Calculated properties

## OH-terminated α-cristobalite SiO₂(101) with 4.9 OH nm⁻² as single silanols, reaction O-SiHCl2* + OH → O-SiCl2* + H2O (hydrogen abstraction by a radical; following O-H* + SiHCl3 → O-SiHCl2* + HCl; the grafted Si is bonded to one O of the surface), 1.63 nm² cell
HSE06-D3(BJ)//r2SCAN+rVV10 with a ωB97M-V cluster correction results
remark: not checked against measurements
energy of reaction ΔE_r (reactants and products both separated): -1.10 eV
reaction energy ΔE_r before product desorption, referenced to the separated reactants: -1.48 eV
energy required to desorb the gaseous product: 0.38 eV

## HfSiO₄ in I4₁/amd, No. 141, magnesium-for-silicon substitution (Mg(Si)), with the pure elements as reservoirs
HSE results
remark: not checked against measurements
ΔH_f (E_F = E_VBM + E_g/2): 3.48 eV
ground-state defect charge for E_F − E_V = E_g/2: -2 e
defect formation energy of the +2 charge state for E_F at the valence band edge: 4.57 eV
defect formation energy of the +1 charge state for E_F at the valence band edge: 5.61 eV
defect formation energy of the -2 charge state for E_F at the valence band edge: 10.72 eV

## short-circuited SrVO₃(001)/wurtzite GaN(0001)/SrVO₃(001) capacitor with VO₂-terminated electrodes, 8 cation planes thick, cubic perovskite SrVO3 strained to fit the film, abrupt single-domain model
r2SCAN+rVV10 results
remark: not checked against measurements; an electrode reconstructed
through-thickness strain in the middle of the film relative to bulk strained to the same in-plane lattice: -0.3 %

## Mo diffusion along the Σ3(112)[11̄0] symmetric tilt GB in bcc W
r²SCAN results
remark: this method missed its lab check
solute segregation energy from the preferred site in bulk tungsten (negative for binding): -0.05 eV

## Ge dangling-bond defect of the Ge_2O≡Ge type near the interface of Al₂O₃ on Ge(001), 0.3 Å into the Ge from interface 2, the lower (001) face of Ge against Al2O3, total charge 0, reaction: Ge-H + H′2 → Ge-H′ + HH′
r2SCAN+rVV10 results
remark: one path at one site in one model; more than one step, with one saddle converged; not checked against measurements
energy of the transition state with respect to a lone neutral passivated site and a free H₂ molecule: 1.85 eV

## wurtzite GaN in P6₃mc, No. 186, aluminum–calcium complex (Al(Ga)–Ca(Ga)), charge 0, spin 1/2, about C1 symmetry, nucleus: Ga with 4 N at 1.92 to 1.96 Å, 1.96 Å from the atom with the most spin
r2SCAN on HSE06 geometries results
⁶⁹Ga quadrupole coupling constant: 17.9 MHz
Voronoi spin population of the atom: -0.008 electrons

## a 6-atom Fe cluster on β-Si3N4(10-10) with 4.5 NH2 and 4.5 NH per nm², lowest form found, unreacted with the surface
HSE06+D3(BJ)//r2SCAN+rVV10 results
remark: the same calculation in r2SCAN+rVV10 missed its lab check; the program warned about an electronic state
per-atom atomisation energy of the adsorbed cluster into gas-phase atoms, leaving the clean slab: 2.09 eV

## shorted FeCAP made of (001)-oriented Pca21 Hf₀.₅Zr₀.₅O₂ and Ru(0001) electrodes, 8 cation planes thick, ordered alloy, hcp Ru strained to fit the film, abrupt single-domain model, polarization counted from cubic fluorite
TASK on r2SCAN+rVV10 geometries results
remark: not checked against measurements; the electrode is strained by up to 5.9%
out-of-plane electric field in the film (negative when opposite to the polarization): 3.1 MV/cm

## α-quartz GeO₂ in P3₁21, No. 152, yttrium–yttrium complex (Y(Ge)–Y(Ge)), charge -1, spin 1/2, about C1 symmetry, nucleus: Ge with 5 O at 1.78 to 1.93 Å, 1.81 Å from the atom with the most spin
HSE results
remark: this charge is never the stable one; the isotropic part lacks core polarization
⁷³Ge hyperfine principal value A_1 (ordered by increasing magnitude): 23.1 MHz
⁷³Ge principal hyperfine coupling constant of intermediate magnitude: 23.7 MHz
germanium-73 hyperfine interaction along the principal axis of strongest coupling: 24.4 MHz

## monoclinic HfO₂(001) after amination, with bridge-bonded NH₂ at 3.8 nm⁻² and bridge-bonded OH at 3.8 nm⁻², surface Hf atom (bonded to 5 O and N, and to O of the adsorbate; 1.1 Å below the adsorbate-free surface's top heavy atom) beside intact adsorbed hexafluoroacetylacetone (enol), coverage 0.95 per nm²
HSE06 ΔSCF on r2SCAN+rVV10 geometries results
remark: its lab check passed, but had no case like this; the surface is metastable, as it has a lower form; at best metastable, as a reacted form is lower; a bond of the surface opens; less sure for a transition metal in a compound
Hf 4f7/2 core-level shift with respect to the substrate line: -0.10 eV

## HfO₂/Si(001), O atom (bonded to 3 Hf at 1.95 to 2.78 Å; 2.6 Å from the defect's centre; 7.2 Å into the amorphous HfO2 from the interface) at an O vacancy (charge +2; 5.3 Å into the amorphous HfO2 from the interface) in a stack
r2SCAN ΔSCF on HSE06 geometries results
remark: atoms' shifts narrowly missed their lab check; one small model of the interface; includes a wider rearrangement of the stack; atoms move off their sites; the defect has rebonded away from its first site; not converged with the cell's size
XPS binding-energy shift of O 1s from the same atom's defect-free value: 0.65 eV

## F-terminated bixbyite Y₂O₃(111) (3.1 F nm⁻²), ligand transfer F* + TiCl4 → Cl* + TiFCl3, which hands Cl to a top Y atom (originally bonded to 3 O and 3 F), 1.94 nm² cell
r2SCAN+rVV10 results
remark: the ligand ends on another atom
zero-point energy correction to the reaction energy, from separated reactants to separated products: 0.01 eV

## amorphous In-Ga-Zn oxide (In:Ga:Zn = 2:1:1), O atom (bonded to 1 In, 2 Ga and 1 Zn; 3.44 Å from the defect) at an O vacancy with one H 3.1 Å away (charge -1; as H on metal; the missing O was bonded to 1 Ga and 2 Zn; the metals nearest to the vacant site are Zn at 1.6 Å, Ga at 1.6 Å, Zn at 2.2 Å, Zn at 2.6 Å and In at 3.3 Å)
HSE06 on r2SCAN geometries results
remark: such values missed their lab check; a learned potential made the glass; the structure isn't a minimum in HSE06; it may ionize in a larger cell; metals trap two of the electrons, and in HSE06 such forms are almost never as stable as charge +1; the sign means little, as η is near 1
oxygen-17 quadrupolar coupling C_Q: 3.87 MHz

## La_Sr-doped cubic SrTiO₃ (Pm-3m) at 12.5% Sr-site occupancy (2.1×10^21 cm^-3), periodic array of neutral dopants, at the undoped r2SCAN lattice, no spin-orbit coupling
r²SCAN results
remark: not checked against measurements; forms that distort the whole host were lower
shift of the valence band maximum on doping, referenced to the host atomic cores: -0.133 eV
valence-band-edge spectral weight after doping: 99 %
La character of the VBM: 0.6 %
CBM shift upon doping, with host-core alignment: 0.096 eV
remaining spectral weight at the bottom of the conduction band: 100 %
La character at the bottom of the conduction band: 0.6 %

## SiC in F4̄3m, No. 216, phosphorus on the carbon site at the undissociated screw dislocation, Burgers vector 1/2⟨110⟩, line along ⟨110⟩, core structure: glide set, reconstructed with a double period, one defect per 12.3 Å of line
r²SCAN results
remark: this method missed its lab check in Si
binding energy to the dislocation (positive = attractive) at a Fermi level 0.28 eV above the VBM: 1.43 eV
binding energy to the dislocation (positive = attractive) at a Fermi level 1.72 eV above the VBM: 1.43 eV

## gaseous RhCp(PH3), name: (cyclopentadienyl)(phosphine)rhodium
CCSD(T)//ωB97X-D3(BJ) results
remark: not checked against measurements; a ground state's spin is unsure
vertical ionization energy: 6.40 eV
ionization energy (adiabatic): 6.11 eV
E(neutral) − E(anion) with both at the neutral equilibrium geometry: 0.76 eV
adiabatic electron affinity (AEA): 1.06 eV

## amorphous ternary oxide containing gallium and zinc in a mole ratio of 1 to 2, O atom (bonded to 1 Ga and 2 Zn; 3.10 Å from the defect) at an O vacancy (charge 0; the missing O was bonded to 1 Ga and 3 Zn; nearest metals Zn at 1.4 Å, Ga at 1.7 Å, Zn at 1.9 Å, Zn at 2.4 Å and Zn at 3.4 Å)
HSE06 on r2SCAN geometries results
remark: such values missed their lab check; a learned potential made the glass
oxygen-17 quadrupolar coupling C_Q: 4.71 MHz

## SiO₂ on (11̄00) 4H-SiC, Si atom (bonded to 4 O at 1.60 to 1.64 Å; 4.8 Å from the defect's centre; 4.0 Å into the amorphous SiO2 from the other interface) at interstitial C (charge 0; 5.7 Å into the amorphous SiO2 from the interface) in a stack
PBEsol ΔSCF on HSE06 geometries results
remark: atoms' shifts narrowly missed their lab check; one small model of the interface; the frozen core made Si's shifts 12% too large in test molecules
XPS binding-energy shift of Si 2p from the same atom's defect-free value: -0.06 eV
initial-state term of ΔE_B(Si 2p) relative to the same atom in the defect-free model: -0.05 eV
core-hole screening contribution to the Si 2p shift with respect to the same atom in the absence of the defect: -0.01 eV

## gas-phase ion-pair formation e⁻ + ScCl2(NMe2) → ScCl(NMe2)⁺ + Cl⁻ + e⁻
PBE0-D3(BJ)//ωB97X-D3(BJ) results
remark: not checked against measurements
0 K thermochemical threshold energy: 7.80 eV

## pristine Co(0001), surface Co atom (bonded to 9 Co, and to Cl of the adsorbate; level with the adsorbate-free surface's top heavy atom; one of 11 alike) beside reacted SnCl4 (split into Sn (on Co) and 4 × Cl (on Co)), coverage 1.19 per nm²
RPBE ΔSCF on r2SCAN+rVV10 geometries results
remark: its lab check passed, but had no case like this; its calibration, in a metal, may not carry over; other products may be lower; about the mean of a spin-split line
Co 2p3/2 core-level binding energy (CLBE, Fermi-level reference, aligned to one measured peak): 778.08 eV

## zinc-blende ZnTe, oxygen-for-tellurium substitution (O(Te)), neutral, O relaxed off the site, 1e20 defects/cm³
r2SCAN + T-matrix and Boltzmann transport results
remark: this method missed its lab check
lattice thermal conductivity κ_L at room temperature for a boundary mean free path of 20 nm: 2.22 W/(m·K)
lattice thermal conductivity κ_L at room temperature for a boundary mean free path of 100 nm: 3.85 W/(m·K)
lattice thermal conductivity κ_L at room temperature for a boundary mean free path of 1000 nm: 6.15 W/(m·K)

## In_Mo in Mo(111) (site depth 0.7 Å)
RPBE on rescaled rev-vdW-DF2 geometries results
remark: the same calculation in rev-vdW-DF2 missed its lab check on pure metals
substitutional incorporation energy (In source: gaseous InH₃ minus 3/2 H₂, Mo sink: crystalline Mo): -1.71 eV
segregation energy E_seg with respect to the same type of site at a depth of 5.2 Å (negative if this site is favoured): -1.56 eV

## amorphous ternary oxide containing indium and zinc in a mole ratio of 1 to 2, O atom (bonded to 1 In and 3 Zn; 2.98 Å from the defect) at an O vacancy holding one H (charge -1; as H on metal; the missing O was bonded to 2 In and 2 Zn; nearest metals In at 1.9 Å, Zn at 2.1 Å, Zn at 2.1 Å, In at 2.2 Å and Zn at 3.5 Å)
r²SCAN results
remark: not checked against measurements; a learned potential made the glass; it may ionize in a larger cell; metals trap two of the electrons, and in HSE06 such forms are almost never as stable as charge +1; without the cell's charged background, about 0.2 eV higher per unit of positive charge; with the core hole its sign may differ
O 1s binding energy shift without final-state effects, relative to the O average in the defect-free film: -0.33 eV
initial-state O 1s core-level binding energy shift relative to the same atom in the defect-free structure: -0.04 eV

## reaction Rh(CH2CHCH2)* → Rh* + CH2CHCH2* on Al/Rh-terminated RhAl(110) precovered with 3.0 I per nm², 1.01 nm² cell
r2SCAN+rVV10//rev-vdW-DF2 results
remark: the same calculation in rev-vdW-DF2 missed its lab check on clean surfaces' barriers; DFT didn't follow the whole path
activation energy from the adsorbed reactant: 1.33 eV
reverse activation barrier from the separately adsorbed products: 1.03 eV
difference in gas-referenced transition-state energy between the covered and clean surfaces (covered − clean): -0.32 eV

## BN in F-43m, Cr on B's site, charge 0, spin 3/2, about C2v symmetry, nucleus: Cr with 4 N at 1.81 to 1.82 Å, part of the defect and with the most spin
r2SCAN on HSE06 geometries results
remark: not checked against measurements
C_Q(⁵³Cr): 46.3 MHz

## short-circuited TaN(111)/Hf₀.₅Zr₀.₅O₂(001)/TaN(111) capacitor with a polar Pca2_1 film and Ta-terminated electrodes, 8 cation planes thick, ordered alloy, rock-salt TaN strained to fit the film, abrupt single-domain model, polarization counted from cubic fluorite, with 1 O added for each outermost cation at its top interface, polarized toward the top interface
RPBE on r2SCAN+rVV10 geometries results
remark: the same calculation in HSE06 missed its lab check; an electrode reconstructed
electron SBH at the interface on the tail side of the polarization vector: 0.89 eV
electron injection barrier at the electrode to which the polarization points: 0.63 eV
p-type SBH (polarization away from the interface): 3.28 eV
Schottky barrier for holes Φ_Bp (P toward the contact): 3.54 eV

## bare Cu(100) surface, band of the rock of CH3 bonded to N (the highest in wavenumber of 4 such; one mode per cell) at the reacting site after the step SiMe3(NMe2) → SiMe3* + NMe2*, 1.0 nm² cell
r2SCAN+rVV10 results
remark: not checked against measurements; the product may have lower forms
surface-normal component of the infrared intensity per cell: 1.9 km/mol

## inward transport of atomic boron at the PtSi (011) facet terminated by silicon, axes b < a < c, 1.3 B atoms/nm², from its most stable site up to 2.37 Å deep to that 2.37 to 4.73 Å deep
BEEF-vdW + harmonic transition-state theory on rescaled rev-vdW-DF2 geometries and vibrations results
remark: not checked against measurements; a host atom moved far off its site
common logarithm of the first-order rate constant (s⁻¹) at 200 °C: -1.3
common logarithm of the first-order rate constant (s⁻¹) at 300 °C: 1.2
common logarithm of the first-order rate constant (s⁻¹) at 400 °C: 3.0

## wurtzite AlN, antimony-for-nitrogen substitution (Sb(N)), charge -1, spin 1/2, about Cs symmetry, nucleus: N with 4 Al at 1.86 to 1.93 Å, 1.93 Å from the atom with the most spin
r2SCAN on HSE06 geometries results
remark: in a test radical the isotropic part was over 25% off the all-electron value
a_iso(¹⁴N): 26.7 MHz
¹⁴N anisotropic hyperfine constant b (A∥ = a + 2b): 1.43 MHz

## Pbcn Hf₀.₅Zr₀.₅O₂ (111) slab in vacuum (5 cation layers), indexed on a 4.9 × 5.7 × 5.2 Å cell, Hf and Zr in alternate planes, with 2 × (O replaced by NH) on each face per 48 Å² cell
r2SCAN+rVV10 results
remark: not checked against measurements; it may have no barrier to the lower form; only metastable
specific surface energy (mean of both faces, relative to the crystal and free NH3 and H2O at 0 K): 2.42 J/m^2
formation energy relative to bulk monoclinic P21/c and gas-phase NH₃ and H₂O at 0 K: 860.9 meV per cation
excess energy over the most stable geometry identified for the same slab: 131 meV per cation

## pristine Ta(110), C atom (in C6H18N3Ti; bonded to 3 H and N; C-N 1.44 Å) of the adsorbed product of the step Ti(NMe2)4 → Ti(NMe2)3* + NMe2*, coverage 0.81 per nm²
r2SCAN ΔSCF on r2SCAN+rVV10 geometries results
remark: not checked against measurements; the product may have lower forms
initial-state part of the C 1s shift (relative to C bonded to 3 H and N in gaseous Ti(NMe2)4, a mean over 8 such atoms, after adding the adsorbate-free surface's work function): 1.50 eV

## MgZnSe2 in P-4m2, B on Se's site, an ordered alloy
DD-RSH-CAM results
remark: this charge state isn't settled
shortest B–Se separation, defect charge +3: 2.08 angstrom
off-centre displacement of the B atom at charge +3: 2.35 angstrom
shortest B–Zn separation, defect charge 0: 2.27 angstrom
off-centre displacement of the B atom at charge 0: 0.07 angstrom
shortest B–Zn separation, defect charge -1: 2.08 angstrom
off-centre displacement of the B atom at charge -1: 0.15 angstrom